{"compound": "NbP", "space_group": "P-6m2", "system": "at 2.5 GPa", "method": "PBEsol", "density of states N(E) averaged over approximately EF ± 0.2 eV [states/eV per atom]": 0.244, "avg. Fermi velocity vF [10⁵ m/s]": 3.266}
{"compound": "SnAs", "space_group": "Fm-3m", "system": "on the lattice of SnSb", "method": "WC", "density of states N(E) averaged over approximately EF ± 0.2 eV [states/eV per atom]": 0.473, "avg. Fermi velocity vF [10⁵ m/s]": 11.36}
{"compound": "platinum silicide", "space_group": "Fm-3m, No. 225", "system": "under 12 GPa pressure", "method": "r2SCAN", "density of states N(E) averaged over approximately EF ± 0.2 eV [states/eV per atom]": 0.368, "avg. Fermi velocity vF [10⁵ m/s]": 10.65, "enthalpy difference with respect to the Pnma structure [meV per atom]": 437.0}
{"compound": "MgAg2In", "space_group": "Fm-3m, No. 225", "method": "r2SCAN", "density of states N(E) averaged over approximately EF ± 0.2 eV [states/eV per atom]": 0.198, "avg. Fermi velocity vF [10⁵ m/s]": 14.65}
{"compound": "ordered Ta0.5Nb0.5O2", "space_group": "Cmmm, No. 65", "system": "under 20 GPa pressure", "method": "r2SCAN", "density of states N(E) averaged over approximately EF ± 0.2 eV [states/eV per atom]": 0.408}
{"compound": "Ni4SiGe3", "space_group": "Pm", "method": "optB88-vdW", "density of states N(E) averaged over approximately EF ± 0.2 eV [states/eV per atom]": 0.320}
{"compound": "TiPtSi2", "space_group": "Pmn21", "system": "+3% biaxial strain in the (001) plane, other dimensions held", "method": "PBE", "density of states N(E) averaged over approximately EF ± 0.2 eV [states/eV per atom]": 0.416, "E(ε) − E(0) [meV per atom]": 26.82, "average in-plane stress (tensile positive) [GPa]": 8.678}
{"compound": "Ta2I", "space_group": "C2/m, No. 12", "method": "PBEsol", "density of states N(E) averaged over approximately EF ± 0.2 eV [states/eV per atom]": 0.896, "avg. Fermi velocity vF [10⁵ m/s]": 3.687, "GH [GPa]": 58.30, "aggregate Young's modulus Y (VRH) [GPa]": 149.4, "VRH Poisson's ratio": 0.281, "speed of sound (longitudinal, polycrystalline) [km s⁻¹]": 3.800}